Calculated properties

Compound	Symmetry	Case	Functional	Remark	Result
amorphous ternary oxide containing indium and gallium in a mole ratio of 3 to 1	-	O atom (bonded to 3 In; 2.20 Å from the defect) at an O vacancy (charge +2; the missing O was bonded to 3 In and 1 Ga; nearest metals In at 2.2 Å, Ga at 2.2 Å, In at 2.3 Å, In at 2.5 Å and In at 3.3 Å)	LAK on r2SCAN geometries	such values missed their lab check; a learned potential made the glass; the structure isn't a minimum in HSE06	¹⁷O QCC (C_Q) 3.13 MHz
rock-salt magnesium oxide	-	substitutional titanium on the magnesium site adjacent to substitutional nitrogen on the oxygen site (Ti(Mg)–N(O)), charge +2, spin 1/2, about C2v symmetry, nucleus: O with 6 Mg at 2.09 to 2.16 Å, 2.91 Å from the atom with the most spin, mean of 2 alike	DFT-HSE06	-	p-projected spin magnetization within the atom's PAW sphere 0.048 electrons
In-Ga-Zn oxide (amorphous, 1:2:1 metal atomic ratio)	-	O atom (bonded to 1 In and 2 Ga at 1.80 to 2.35 Å), non-defective cell, melt-quench realization 5	DFT-r2SCAN	such values missed their lab check; a learned potential made the glass	¹⁷O QCC (C_Q) 5.78 MHz; electric-field-gradient (EFG) asymmetry η 0.37
3C-SiC	F-43m	P on Si's site next to a vacancy of C, 3C polytype, charge +2, spin 1/2, about C3v symmetry, nucleus: Si with 3 C at 1.84 to 1.86 Å, 3.27 Å from the atom with the most spin, mean of 3 alike	PBEsol on HSE06 geometries	the isotropic part lacks core polarization	A_iso(²⁹Si) -37.3 MHz; ²⁹Si anisotropic HFCC A_aniso (A∥ = A_iso + 2A_aniso) -7.32 MHz
Hacac adsorbed on Ni/Si-terminated NiSi(010) (axes b < a < c)	-	Hacac: acetylacetone (enol)	optB88-vdW//rev-vdW-DF2	the same calculation in rev-vdW-DF2 missed its lab check	E_ad (negative = bound) -2.26 eV; formation energy relative to CH₄(g), H₂O(g) and H₂(g) 2.97 eV
unsaturated bond on a Si atom bonded to three O atoms, close to the interface of SiO₂ on Si₀.₅Ge₀.₅(001) strained to match Si	-	3.6 Å into the amorphous SiO2 from interface 2, total charge 0, reaction: Si• + HF → Si-F + H	LC-ωPBE	one path at one site in one model; not checked against measurements	reaction energy from isolated reactants to isolated products -1.07 eV
monoclinic zirconia	-	substitutional aluminum on the zirconium site (Al(Zr)), defect charge of -1	r2SCAN + T-matrix	not checked against measurements; the defect's scattering is probably a little low; a charged defect's resonance can depend on the cell's size; the host's anharmonic force constants fit less well than usual	frequency of the lowest phonon-scattering resonance, sharp or broad, determined from scattering phase shifts 6.7 THz
added cobalt atom in densified amorphous SiO₂	-	q = +1, midgap Fermi level, mean over the most stable site in each supercell	DFT-r2SCAN	not checked against measurements; the glass is a bond-switching model	solution energy referenced to bulk Co 2.37 eV; solution energy (atomic Co reference) -2.26 eV
tetragonal Ti₂CN	I4₁/amd	cadmium diffusion by exchange with a vacancy, ordered alloy, substitutional on the Ti site, paired with a Ti vacancy	PBEsol on r2SCAN geometries	the same calculation in r2SCAN missed its lab check	Q at fixed vacancy concentration 4.27 eV
amorphous In-Ga-Zn oxide (In:Ga:Zn = 1:3:6)	-	Zn atom (neighbours O at 1.94, 1.97 and 2.05 Å; H at 1.62 Å; nearest metal Ga at 3.10 Å; 1.62 Å from the defect) at an O vacancy with one H 3.6 Å away (charge -1; as H on metal; the missing O was bonded to 4 Zn; the metals nearest to the vacant site are Zn at 1.6 Å, In at 1.6 Å, Zn at 1.9 Å, Zn at 3.3 Å and Zn at 3.5 Å)	LAK ΔSCF on r2SCAN geometries	not checked against measurements; a learned potential made the glass; metals trap two of the electrons, and in HSE06 such forms are almost never as stable as charge +1; without the cell's charged background, about 0.2 eV higher per unit of positive charge	Zn 2p chemical shift in binding energy, referenced to the average of all Zn sites in the defect-free film -0.17 eV
the aqueous cleavage of the Si-N bond of Si(NHSiH3)2(NH2)-NH2 (a cluster model of silicon nitride) by H2F3⁻	-	3 further explicit waters, etchant at 1 mol/L, associative path	PBE0-D3(BJ)/SMD//B3LYP-D4	this method missed its lab check; the change with temperature is unreliable; another path, with a much lower barrier, may be taken instead; a deeper minimum may come first, from which it would be higher; ωB97M-V's Si-N barriers are far below those from measured etch rates	common logarithm of the transition-state theory (TST) rate per bond per second in 1 molar etchant at 80 °C 8.8
Ni thermal ALD on the Ni(111) surface with sequential Ni(Me-amd)2, NH₃ and H₂ pulses	-	doses: 10 Pa for 2 s then 100 Pa for 10 s then 100 Pa for 10 s, with 5 s purges, Me-amd: N,N'-dimethylacetamidinate	a mean-field microkinetic model on optB88-vdW//rev-vdW-DF2 (worse than guessing on published processes)	this model missed its lab check; the model has no sink for the precursor's carbon, so any that stays limits growth	lower bound of the atomic layer deposition temperature window, scanned over 50–400 °C 275 °C
amorphous SiO2 with 4.1 OH per nm²	-	Cl atom (in Cl3Mo; bonded to Mo; accepting an H bond from O; one of 3 alike) of the adsorbed product of the step O-H* + O-MoCl4* → (O)2MoCl3* + HCl (earlier: MoCl5 binds at O-H and loses Cl as HCl), coverage 0.69 per nm²	r2SCAN ΔSCF on r2SCAN+rVV10 geometries	its lab check passed, but had no case like this; one small patch, and a learned potential made the glass; the surface is metastable, as it has a lower form; the product may have lower forms	Cl 2p3/2 binding energy (referenced to the vacuum level of the adsorbate-free surface, calibrated to one measured line) 204.89 eV
zinc-blende indium phosphide	-	interstitial hydrogen atom adjacent to substitutional oxygen on the phosphorus site (Hᵢ–O(P)), charge +1, spin 1/2, about C3v symmetry, nucleus: P with 4 In at 2.54 to 2.56 Å, 3.98 Å from the atom with the most spin, mean of 3 alike	DD-PBE0 on HSE06 geometries	this charge is never the stable one	spin density integrated over the atom's Voronoi cell 0.056 electrons
amorphous Nb2O5	-	reaction Nb-O + NH3 → Nb-NH2 + H-O of one molecule with one Nb-O bond, at one 2.05 Å bond picked as typical, with the attacked Nb bonded to 7 O, and the leaving O to 2 Nb at an angle of 110° to the bond, in the product	r2SCAN+rVV10	a learned potential made the glass; other bonds change too; the attacked bond doesn't fully break	q_Bader(attacked Nb) 2.84 e; partial charge (Bader) on the leaving O -1.24 e; partial charge (Bader) on the molecule's N -1.28 e; transferred-H Bader charge 0.66 e
hydrogen-passivated Si(100)-2×1 surface with a single H on every dimer atom	-	surface Si atom (bonded to 3 Si, and to Sb of the adsorbate; level with the adsorbate-free surface's top heavy atom) beside the adsorbed product of the step Si-H* + Sb(NMe2)3 → Si-Sb(NMe2)2* + HNMe2, adsorbed at an areal density of 0.85/nm²	r2SCAN ΔSCF on r2SCAN+rVV10 geometries	its lab check passed, but had no case like this; the product may have lower forms; less sure, as electrons probably drifted into a level that the hole pulls down	Si 2p3/2 binding energy (referenced to the vacuum level of the adsorbate-free surface, calibrated to one measured line) 103.89 eV; XPS chemical shift of Si 2p3/2 from the substrate component 0.04 eV; relaxation contribution to the Si 2p3/2 chemical shift with respect to the substrate peak 0.02 eV
Si-Si bond-cleavage reaction of SiH₂(NH₂)-SiH₃ with HF in aqueous medium (Si-rich silicon nitride cluster model)	-	3 additional explicit H₂O, etchant at 1 mol L⁻¹, associative reaction path	ωB97M-V/C-PCM//B3LYP-D4	this method missed its lab check	Gibbs energy ΔG of the post-reactive complex relative to the reactants at infinite separation (25 °C) -144.1 kJ/mol
pristine cobalt (0001) substrate	-	C atom (bonded to H and 2 C, and to Co of the surface; one of 3 alike) of intact adsorbed benzotriazole, adsorbed at an areal density of 1.19/nm²	r2SCAN on r2SCAN+rVV10 geometries	-	ground-state q_Bader(C) -0.08 e; Bader charge of C with the core hole (hole charge included) -1.22 e; change in adsorbate Bader electron population from the ground state to the core-hole state (overestimates electron transfer) 0.90; max–min spread in initial-state C 1s chemical shifts among like atoms 0.36 eV
pristine tantalum (110) substrate	-	C atom (in C4F2; bonded to C, and to 4 Ta of the surface) of reacted hexafluorobutadiene (split into 4 × F (on Ta) and C4F2 (on Ta)), adsorbed at an areal density of 0.81/nm²	RPBE ΔSCF on r2SCAN+rVV10 geometries	its lab check passed, but had no case like this; other products may be lower	C 1s core-level binding energy (CLBE, Fermi-level reference, aligned to one measured peak) 283.10 eV
In-adatom-stabilized clean InN(0001)-(2×2) surface	-	neutral As atom on N's site, cell cross-section 1.30 nm² parallel to the surface	RPBE//r2SCAN+rVV10	r2SCAN+rVV10 missed its lab check; includes a rearrangement of the surface; its electronic state is in doubt	energy change on moving the atom from the sixth to the fourth layer -0.31 eV
cubic zinc selenide	-	substitutional boron on the selenium site (B(Se)), q = -1, 2 unpaired spins	DFT-r2SCAN	-	nearest-neighbor B–Zn distance (4 Zn atoms) 2.11 Å; stretching force constant between boron and each of its 4 nearest zinc atoms 5.0 eV/Å²
argutite (germanium dioxide)	-	substitutional gallium on the germanium site (Ga(Ge)), charge 0, spin 1/2, about Cs symmetry, nucleus: O with 3 Ge at 1.89 to 1.90 Å, 2.64 Å from the atom with the most spin, mean of 2 alike	DFT-HSE06	-	¹⁷O principal hyperfine coupling constant (smallest in magnitude) 1.68 MHz; intermediate-magnitude principal value of the ¹⁷O hyperfine tensor 2.02 MHz; principal component of A(¹⁷O) with the largest absolute value -15.8 MHz; core contribution to the ¹⁷O Fermi contact term 4.58 MHz
zinc-blende Si₀.₅Ge₀.₅	F4̄3m	substitutional technetium on the silicon site (Tc(Si)), an ordered alloy, charge 0, spin 1/2, about D2d symmetry, nucleus: Ge with 3 Si at 2.40 to 2.41 Å and 1 Tc at 2.42 Å, 2.42 Å from the atom with the most spin, mean of 4 alike	r2SCAN on HSE06 geometries	-	spin density integrated over the atom's Voronoi cell -0.020 electrons
SiH₄ on Me-amd-precovered Ir(111) (2.5 Me-amd/nm²)	-	1.61 nm² cell, Me-amd: N,N'-dimethylacetamidinate	rev-vdW-DF2	this method missed its lab check on clean surfaces; a pose with a barely broken bond is lower; an adsorbed state may be short-lived; only a state on top of the layer, and a chemisorbed one may have been missed; it may split as it lands	E_ad (negative = bound) -0.27 eV